First-principles data

Calculations on the surface step H2* → 2 H* over Si-terminated TaSi2(10-12) carrying 11.8 Si per nm² (simulation cell of 1.53 nm² in the surface plane) with rev-vdW-DF2 yield a r‡(H–H), breaking bond of 1.01 angstrom, a ν_imag of the transition state (magnitude, slab frozen) of 931 1/cm, a net adsorbate charge at the transition state from Bader analysis of -0.34 e and a zero-point energy contribution to the forward activation barrier of -0.04 eV.